Computed values

compound & system & method & remark & mean H-C ICOHP (added H bonded to 1 C) [eV] & mean H-C bond order ICOBI (added H bonded to 1 C) \\
\hline
diamond(111), with one H on each top C atom, after adsorbing 2.3 H per nm² & lateral cell area of 0.88 nm² & r2SCAN+rVV10 & a rebuilt layer, which a real surface needn't reach; from a provisional projection & -9.29 & 0.88 \\